Simulation summary

HSE06 predicts that Ni$_2$RuCdC (P4/mmm) (under uniaxial strain of +4.5% in the [100] direction, other dimensions fixed) has a calculated band gap E$_g$ of 0.00 eV.

r2SCAN-L gives Pd$_6$ZrLa (P4/mmm) a formation enthalpy of -0.79 eV/atom.

HSE06+BSE gives ZrAl$_2$CaO$_6$ (R3) a binding energy E$_b$ of the lowest-energy direct exciton of 0.897 eV, an E$_X$ (lowest bright state) of 5.378 eV and an index of refraction n at a wavelength of 589 nm accounting for electron-hole attraction of 2.065.

PET-OMat-S+D3(BJ) (machine-learned potential) gives Zn8SeTe7 (Pmm2) (remark: without LO-TO splitting) a maximum zone-center phonon frequency (no LO-TO splitting) of 208 cm⁻¹.

rVV10 gives PbHf$_5$Se$_8$ (C2/m) ((100) biaxial strain, ε = +2%) a calculated band gap E$_g$ of 0.00 eV.

HSE06 predicts that NbWAl10 (P312) has an elastic tensor component C$_{33}$ of 272.6 GPa, an elastic tensor component C$_{44}$ of 103.9 GPa, a Poisson's ratio (Voigt–Reuss–Hill average) of 0.192, a polycrystalline longitudinal sound velocity of 7.273 km/s, a speed of sound (shear waves, polycrystal) of 4.490 km/s and a θ$_D$ from elastic constants of 590.1 K.

r2SCAN gives VTaSi$_2$ (R$\bar{3}$m) a DOS near E$_F$ (about ±0.2 eV) of 0.695 states/eV per atom and an average Fermi velocity of 3.920 10⁵ m/s.

PBEsol predicts that ZrTi$_2$C (P6$_3$/mmc) (keeping the Ti$_2$AlC lattice) has a DOS near E$_F$ (about ±0.2 eV) of 0.612 states/eV per atom.

vdW-DF-C09 gives SiH$_8$ (I$\bar{4}$m2) a hole effective mass m$_h$* harmonically averaged over directions of 3.937 m0.

r2SCAN predicts that α-V$_2$Zn$_2$O$_7$ has a hole effective mass m$_h$* harmonically averaged over directions of 2.123 m0.

PET-MAD-S 1.6+D3(BJ) (machine-learned potential) predicts that CaLiCl$_3$ (Cmc2$_1$) (sheared by +1.12% between the [001] and [010] axes) has an energy relative to the unstrained structure of 0.109 meV/atom and a stress in shear of 0.160 GPa.

r2SCAN predicts that CdCu$_2$GeS$_2$Te$_2$ (Ama2) has a DOS near E$_F$ (about ±0.4 eV) of 0.104 states/eV per atom.